Calculated properties

According to RPBE on rescaled r2SCAN geometries, a free-standing 1.18 nm diameter [110] nanowire of osmium monosilicide (Pm-3m) (36 atoms per repeat, as Os18Si18, 300 K, current along the wire) (remark: not checked against measurements; functionals differ widely on its moments; its moments gain little, and may vanish with more k-points) has a ballistic conductance for a Fermi level shift of -0.2 eV of 7.35 G₀, a ballistic conductance for a Fermi level shift of -0.1 eV of 9.37 G₀, a ballistic conductance for a Fermi level shift of +0.1 eV of 7.83 G₀ and a ballistic conductance for a Fermi level shift of +0.2 eV of 5.97 G₀.